Computed values

When B2CdTe4 (I422) is calculated with MGGAC, the density of states within about 0.2 eV of the Fermi level is 0.065 states/eV per atom.
When Fe4Ni3 (I4/mmm) is calculated with PBEsol (remark: doubtful: the average over energy may be far from the value at the Fermi level itself, and can even change the other way), the density of states within about 0.2 eV of the Fermi level is 0.916 states/eV per atom.